Computed values

AlN(10$\bar{1}$0) surface with each top-layer Al capped by one NH$_2$ and each top-layer N by one H, band of the torsion of NH2 bonded to Al (mixed with the wag of NH2 bonded to Al; one mode per cell) at the reacting site after the step N-H* + N-Hf(NH2)3* → (N)2Hf(NH2)2* + NH3 (earlier: HfCl4 binds at N-H and loses Cl as HCl, then NH3 replaces the grafted group's Cl with NH2, releasing HCl (three times)), 0.9 nm² cell
functional: r²SCAN+rVV10
remark: the product may have lower forms; less sure, as it couples to atoms that were held
contribution of the assigned motion to the band: 29 %

cubic TaN [Fm$\bar{3}$m], free-standing 1.91 nm thick (111) film, 15 atomic layers, both faces Ta-terminated
functional: DFT-r2SCAN
remark: this method missed its lab check on elements' work functions
Φ: 4.96 eV

reaction Ti(CH3)2Cp2(g) + 2 SiH3CH3(g) → TiSi2(s) + 2 CpH(g) + 4 CH4(g)
functional: ωB97M-V with measured sublimation enthalpies and rev-vdW-DF2's formation energy of the solid
remark: this method missed its lab check
enthalpy of reaction at 298 K: -2.22 eV

cubic RhAl [Pm$\bar{3}$m], $\mathrm{Mo_{Al}}$ center, rich limits set by the pure elements or spontaneous vacancies, ignoring other compounds
functional: optB86b-vdW on r²SCAN geometries
remark: not checked against measurements
Mo impurity formation energy in the Rh-rich limit, referenced to bulk Mo: 1.58 eV
Mo impurity formation energy in the Al-rich limit, referenced to bulk Mo: 3.31 eV